First-principles data

| Compound | Symmetry | Case | Theory | Remark | Result |
|---|---|---|---|---|---|
| 2H-SnS2 | - | +0.8% biaxial strain in the (0001) plane | PBE+D3 | - | volume 24 Å³/atom |
| intermetallic MoTaW2 | #99 | - | EAM (force field) | - | volume 16 Å³/atom |
| intermetallic TiMo3 | #10 | - | SevenNet-l3i5 (machine-learned potential) | - | formation energy -0.1 eV/atom |
| intermetallic MoAl2 | #191 | - | rSCAN | doubtful | mean Fermi velocity 4.109 10⁵ m/s |